First-principles data

HCl-adsorbed a-HfO2 (5.0 HCl/nm², initially bare surface), surface unit cell of 1.20 nm² | r2SCAN+rVV10 (remark: a rebuilt layer, which a real surface needn't reach; one patch of a glass that a learned potential made) | mean Bader charge (added Cl bonded to 2 Hf): -0.69 e | mean Cl-Hf bond length (added Cl bonded to 2 Hf): 2.633 Å
silicon (100)-(2×1) with a single hydrogen on each dimer atom, after adsorbing 2.5 HCl per square nanometre, surface unit cell of 1.18 nm² | r2SCAN+rVV10 (remark: a rebuilt layer, which a real surface needn't reach) | mean Bader charge (added H bonded to 1 Si): -0.66 e | mean H-Si bond length (added H bonded to 1 Si): 1.488 Å